Y6Ge2Se3S in C2/m / r2SCAN / DOS at EF 0.27 per eV per atom
Ba3Pd2Sb4 in C2/m / r2SCAN+rVV10 / Sb 5p PDOS per atom integrated over occupied states 4.0 / occupied Sb 5p band centre relative to EF -2.50 eV